Calculations on an ordered monolayer of the phosphonic acid C4H11O3P (R-PO(OH)2 → RPO3* + H2, R = butyl) on bare (111)-oriented aluminum surface (surface density 4.15 molecules per nm², 2 in each cell) with BEEF-vdW on rev-vdW-DF2 geometries (remark: not checked against measurements; a thicker slab binds a little more weakly) yield an energy of reaction per attached molecule starting from the unfunctionalised substrate and the gas (negative if downhill) of -3.23 eV.